Calculated properties

Crystal	Space group	System	Method	Median free path of the heat carriers [nm]	Thermal-conductivity-weighted median phonon group velocity [km s⁻¹]	κ-weighted median phonon relaxation time [ps]
PtCuPS₂	Cmc2₁, no. 36	T/K = 300	r²SCAN	130	2.7	43
InZn₂PN₄	Pmn2₁, no. 31	T/K = 300	r²SCAN	370	3.5	80
RuCo	Pmma, no. 51	T/K = 300	r²SCAN	18	2.2	9.4
LaNaSe₂	R3̄m, no. 166	T/K = 300	r²SCAN+rVV10	19	1.8	9.9